First-principles data

- wolframite-type scandium orthotantalate, -1.5% uniaxial strain along [001]: r²SCAN (remark: doubtful) reciprocal of the direction-averaged inverse hole effective mass 2.780 m_0
- Nb₃W₃C₂N₄ [Cm, monoclinic]: RPBE (remark: doubtful: it includes the strain energy of another functional's geometry) formation energy per atom -0.42 eV per atom
- cubic spinel nickel rhodite: LDA (remark: not the ground state) magnetic moment per atom 0.00 μB per atom
- sodium metagermanate (Na₂GeO₃) [Cmc2₁, orthorhombic], +2.25% biaxial strain in the (001) plane: HSE06@PBE calculated direct band gap 4.948 eV
- L10 PtZn [P4/mmm], at 3 GPa: GGA-PBE volumetric change -1.641 %
- AgSbF₂Br₂ [P4mm, tetragonal], +1% biaxial strain in the (001) plane: rev-vdW-DF2 calculated E_gap 0.00 eV
- ScIn₄AlN₆ [Cm, monoclinic]: GGA-PBE electron band mass 0.14 m_0
- Ruddlesden–Popper KLaTiO₄, -0.8% biaxial strain in the (001) plane: SevenNet-0 (machine-learned potential) energy difference ΔE with respect to the unstrained lattice 0.848 meV atom⁻¹, mean in-plane stress (negative in compression) -1.176 GPa
- Cu₂AgIn [F4̄3m, cubic]: r²SCAN (remark: without LO-TO splitting) maximum zone-center phonon frequency (no LO-TO splitting) 172 cm⁻¹
- Na₉Ga₄ [Cmcm, orthorhombic]: LDA electronic DOS in a window of about ±0.4 eV centered on the Fermi energy 0.404 states/eV per atom
- B2 cobalt monoaluminide [Pm3̄m, cubic]: GGA-PBEsol electronic DOS in a window of about ±0.2 eV centered on the Fermi energy 0.424 states/eV per atom, mean magnitude of the group velocity on the Fermi surface 3.221 10⁵ m/s
- Li₂PdH₄ [I4/mmm, tetragonal], +1.5% biaxial strain in the (001) plane: r²SCAN calculated E_gap 1.68 eV